Computed values

HSE06 predicts that a defect pair of a Si antisite on the N site and a N-site vacancy (Si_N–V_N) in beta-silicon nitride (charge +1, spin 1/2, on the N site with 3 Si at a mean 1.73 Å and the N site with 3 Si at a mean 1.74 Å, about C1 symmetry, nucleus: N with 3 Si at 1.74 to 1.79 Å, 4.32 Å from the atom with the most spin) has an isotropic ¹⁴N hyperfine coupling a of 20.8 MHz, an axial ¹⁴N hyperfine coupling b (A∥ = a + 2b) of 2.10 MHz, a quadrupole coupling eQVzz/h of ¹⁴N of -2.37 MHz, a field-gradient asymmetry η of 0.38, a net spin on the atom (in its Voronoi cell) of 0.042 electrons and a net s spin on the atom (in its PAW sphere) of 0.007 electrons. DD-PBE0 on HSE06 geometries predicts that a defect pair of a N dopant on an O site and an interstitial H atom (N_O–H_i) in anatase titanium dioxide (No. 141) (charge +1, spin 1/2, about Cs symmetry, nucleus: N with 1 H at 1.03 Å and 3 Ti at 2.07 to 2.47 Å, part of the defect and with the most spin) (remark: this charge is never the stable one) has an isotropic ¹⁴N hyperfine coupling a of 21.4 MHz, an axial ¹⁴N hyperfine coupling b (A∥ = a + 2b) of 37.4 MHz, a quadrupole coupling eQVzz/h of ¹⁴N of 4.98 MHz and a net spin on the atom (in its Voronoi cell) of 0.752 electrons. r2SCAN on HSE06 geometries gives a native B interstitial (B_i) in boron nitride (BN) (No. 216) (charge 0, spin 1/2, about C2v symmetry, nucleus: N with 3 B at 1.28 to 1.43 Å, with the most spin) (remark: in a test radical the isotropic part was over 25% off the all-electron value) an isotropic ¹⁴N hyperfine coupling a of 32.0 MHz and an axial ¹⁴N hyperfine coupling b (A∥ = a + 2b) of 28.6 MHz. DD-PBE0 on HSE06 geometries predicts that a defect pair of an O-site vacancy and a Si-site vacancy (V_O–V_Si) in sinoite (disilicon dinitride oxide) (charge -1, spin 1/2, about C1 symmetry, nucleus: N with 3 Si at 1.71 to 1.76 Å, 2.66 Å from the atom with the most spin) has an isotropic ¹⁴N hyperfine coupling a of 8.27 MHz, an axial ¹⁴N hyperfine coupling b (A∥ = a + 2b) of 2.34 MHz, a quadrupole coupling eQVzz/h of ¹⁴N of -2.23 MHz and a net spin on the atom (in its Voronoi cell) of 0.039 electrons. PBEsol on HSE06 geometries gives a defect pair of a B dopant on a Si site and a N dopant on an O site (B_Si–N_O) in alpha-quartz silica (No. 154) (charge -1, spin 1/2, about C1 symmetry, nucleus: N with 1 B at 1.53 Å and 1 Si at 1.69 Å, part of the defect and with the most spin) an isotropic ¹⁴N hyperfine coupling a of 19.1 MHz, an axial ¹⁴N hyperfine coupling b (A∥ = a + 2b) of 37.1 MHz, a quadrupole coupling eQVzz/h of ¹⁴N of 5.37 MHz and a net spin on the atom (in its Voronoi cell) of 0.816 electrons. HSE06 predicts that a defect pair of a F dopant on a N site and a Ga-site vacancy (F_N–V_Ga) in hexagonal gallium nitride (charge +1, spin 1, about Cs symmetry, nucleus: N with 3 Ga at 1.92 to 1.93 Å, with the most spin, mean of 2 alike) (remark: the ground state is unsure) has an isotropic ¹⁴N hyperfine coupling a of 18.1 MHz, an axial ¹⁴N hyperfine coupling b (A∥ = a + 2b) of 18.9 MHz, a quadrupole coupling eQVzz/h of ¹⁴N of 4.15 MHz, a field-gradient asymmetry η of 0.05, a net spin on the atom (in its Voronoi cell) of 0.834 electrons and a net s spin on the atom (in its PAW sphere) of 0.023 electrons. PBEsol on HSE06 geometries gives an As dopant on a N site (As_N) in wurtzite aluminum nitride (charge +3, spin 1/2, about C1 symmetry, nucleus: N with 4 Al at 1.83 to 1.92 Å, 3.19 Å from the atom with the most spin, mean of 2 alike) an isotropic ¹⁴N hyperfine coupling a of 6.77 MHz, an axial ¹⁴N hyperfine coupling b (A∥ = a + 2b) of 4.18 MHz, a quadrupole coupling eQVzz/h of ¹⁴N of 0.35 MHz and a net spin on the atom (in its Voronoi cell) of 0.082 electrons. HSE06 predicts that a defect pair of a N dopant on an O site and a Si dopant on a Hf site (N_O–Si_Hf) in monoclinic hafnia (charge +2, spin 1/2, on the O site with 3 Hf at a mean 2.08 Å, about C1 symmetry, nucleus: N with 1 O at 1.36 Å, 1 Si at 1.82 Å and 1 Hf at 2.22 Å, part of the defect and with the most spin) has an isotropic ¹⁴N hyperfine coupling a of 39.0 MHz, an axial ¹⁴N hyperfine coupling b (A∥ = a + 2b) of 41.0 MHz, a net spin on the atom (in its Voronoi cell) of 0.741 electrons, a net s spin on the atom (in its PAW sphere) of 0.023 electrons and a net p spin on the atom (in its PAW sphere) of 0.520 electrons. r2SCAN on HSE06 geometries gives a N dopant on an O site (N_O) in hexagonal lanthana (No. 164) (charge 0, spin 1/2, on the O site with 6 La at a mean 2.73 Å, about D3d symmetry, nucleus: N with 6 La at 2.76 to 2.77 Å and 6 O at 3.14 to 3.15 Å, part of the defect and with the most spin) (remark: in a test radical the isotropic part was over 25% off the all-electron value) an isotropic ¹⁴N hyperfine coupling a of 37.6 MHz and an axial ¹⁴N hyperfine coupling b (A∥ = a + 2b) of 35.9 MHz. HSE06 predicts that a defect pair of a N dopant on an O site and an O-site vacancy (N_O–V_O) in wurtzite zinc oxide (No. 186) (charge 0, spin 1/2, about Cs symmetry, nucleus: N with 4 Zn at 1.87 to 1.96 Å, part of the defect, 4.55 Å from the atom with the most spin) (remark: this charge is never the stable one) has an isotropic ¹⁴N hyperfine coupling a of 9.87 MHz, an axial ¹⁴N hyperfine coupling b (A∥ = a + 2b) of 3.57 MHz, a quadrupole coupling eQVzz/h of ¹⁴N of 0.98 MHz, a field-gradient asymmetry η of 0.29, a net spin on the atom (in its Voronoi cell) of 0.071 electrons and a net s spin on the atom (in its PAW sphere) of 0.004 electrons.